Simulation summary

Formula  Symmetry  System  Functional  Work function Φ [eV]
BaIrSn3(101) surface  I4mm  outermost layer half a plane of Ba, subsurface Sn and Sn  r2SCAN meta-GGA  2.78